Calculated properties

## amorphous Ge/W-doped ZnO (13 cation % Ge and 10 cation % W)
r2SCAN with HSE06's shift results
remark: a learned potential made the glass
refractive index n at λ = 633 nm: 1.972

## amorphous H37C28Si20N15 at 2.577 g/cm³
r2SCAN with HSE06's shift results
remark: a learned potential made the glass; this method failed a lab check: refractive index
refractive index n at λ = 633 nm: 2.212

## amorphous H45C28Si17O10 at 2.309 g/cm³
r2SCAN with HSE06's shift results
remark: a learned potential made the glass; this method failed a lab check: refractive index
refractive index n at λ = 633 nm: 2.016

## amorphous Zn55Ga25W20 oxide
r2SCAN with HSE06's shift results
remark: a learned potential made the glass
refractive index n at λ = 633 nm: 1.956